First-principles data

r2SCAN+rVV10 gives a palladium dopant on an antimony site (site 2 of 2) in hexagonal GeSb4Te7 (P-3m1, #164) (1 in 16) a lattice constant a of 4.241 Å, a unit cell dimension c of 23.87 Å, an average distance from the impurity site to the 6 nearest atoms of 2.841 Å and a change in average atomic volume of -2.295 %.
r2SCAN meta-GGA predicts that Mg substituting for Ag in SrScAg2 (P4/mmm) (1 in 16) has an electronic DOS in a window of about ±0.4 eV centered on the Fermi energy of 0.780 states/eV per atom.
HSE06 hybrid DFT gives a neutral Au vacancy in Ba2AuO2I (R-3m) (24-atom cell) a theoretical maximum gap around the Fermi energy of 3.049 eV, a theoretical energy gap between occupied and unoccupied states of 0.114 eV, a total spin moment per cell of 1 μB and a max. atomic spin moment ms of 0.114 μB.
DFT (PBEsol) predicts that Pd substituting for Cd in wurtzite CdSe (P63mc) (1 in 18) has a total spin moment per cell of 2 μB and a max. atomic spin moment ms of 0.729 μB.